DFT results

formula; system; theory; remark; result
gaseous Rh(PH2)(CO)4; -; ωB97X-D3(BJ); -; electric dipole moment 1.68 D
gaseous ScEt3; name: triethylscandium; ωB97M-V without VV10//ωB97X-D3(BJ); -; electric dipole moment 0.88 D
gaseous SeH(hmds); name: (bis(trimethylsilyl)amido)hydridoselenium; ωB97M-V without VV10//ωB97X-D3(BJ); -; electric dipole moment 0.61 D
gaseous Hf(CH3CH(CH3)O)(N(CH3)2)3; -; ωB97X-D3(BJ); -; electric dipole moment 0.60 D
gaseous Ir(SiHCl2)(CO)3; -; ωB97X-D3(BJ); -; electric dipole moment 3.42 D
gaseous Mo(CH3O)CpCl2; -; ωB97X-D3(BJ); -; electric dipole moment 4.75 D
gaseous Ta(SiH2ClNC(CH3)3)(N(CH3)2)3Cl; -; ωB97X-D3(BJ); -; electric dipole moment 3.67 D
gaseous Ga(C13H30N3S)(Me)2 (C13H30N3S has SMILES CC(C)(C)N=S(C)(=NC(C)(C)C)[N-]C(C)(C)C); from the crystal with space group P21/c, 8 formula units per primitive cell, hypothetical packing copied from the Al analogue, an ordered model of a disordered crystal; rev-vdW-DF2; -; "electric dipole moment 1.58 D; average Ga-N bond distance 2.016 Å; average Ga-C bond distance 1.979 Å"
gaseous RuH(OSi(OH)3)(cymene); cymene: p-cymene; ωB97X-D3(BJ); -; electric dipole moment 5.68 D
gaseous Cr(CO)4(PMe3); name: tetracarbonyl(trimethylphosphine)chromium; ωB97M-V without VV10//ωB97X-D3(BJ); -; electric dipole moment 5.99 D
gaseous MoCl3I2; -; ωB97X-D3(BJ); -; electric dipole moment 0.52 D
gaseous MgC10H27NSi2, the monomer of Mg2(hmds)2(C4H9)2 (C4H9 has SMILES [CH2-]CCC); from the crystalline phase in C2/c with Z_prim = 2; rev-vdW-DF2; -; electric dipole moment 0.65 D
gaseous Li(hmds)(C5H13NO) (C5H13NO has SMILES COCCN(C)C); from the crystal with space group P21/c, Z = 4 per primitive cell, ordered model of the disordered structure; rev-vdW-DF2; -; "electric dipole moment 8.97 D; average Li-N bond distance 1.993 Å; average Li-O bond distance 1.953 Å"
gaseous RhH2(OH)(PF3)3; -; ωB97X-D3(BJ); a species has a lower, rearranged form; electric dipole moment 1.78 D
gaseous Al(CH3O)2F; -; ωB97X-D3(BJ); -; electric dipole moment 1.95 D